When a Cl dopant on a Se site (next to 1 Mo and 2 V) in molybdenum vanadium selenide MoVSe4 in Pmma (substituted fraction x = 1/16) is calculated with r²SCAN+rVV10, the substitution energy is -0.91 eV.
We ran r²SCAN on a Sb dopant on a Fe site in CsCl-type CoFe (substituted fraction x = 1/16) and found that its substitution energy is 1.22 eV.
We ran BLYP on Sn substituting for Al (next to 8 Al and 4 Rh) in Rh2Al5 in P63/mmc (1 in 20) (remark: doubtful: it includes the strain energy of another functional's geometry) and found that its substitution energy is 1.95 eV.
We ran DFT-LDA on P substituting for S (next to 4 Cd) in Cd3ZnS2Te2 in Pm (1 in 8) (remark: doubtful: it includes the strain energy of another functional's geometry) and found that its substitution energy is 2.14 eV.
When Ga substituting for Al in Cs2AlF5 in P4/mmm (1 in 4) is calculated with N12, the substitution energy is 3.36 eV.
When Pb substituting for In in Nb4InGaB2 in P-6m2 (1 in 4) is calculated with optB88-vdW (remark: doubtful: it includes the strain energy of another functional's geometry), the substitution energy is 0.49 eV.
When a Sb dopant on a Se site (3-fold site) in gallium(III) selenide in I4_1md (substituted fraction x = 1/24) is calculated with MACE-MPA-0+D3(BJ) (machine-learned potential), the substitution energy is 1.68 eV.
We ran SevenNet-0 (machine-learned potential) on a H dopant on an O site in lanthanum bismuth oxide La2BiO2 in I4/mmm (substituted fraction x = 1/10) and found that its substitution energy is 4.30 eV.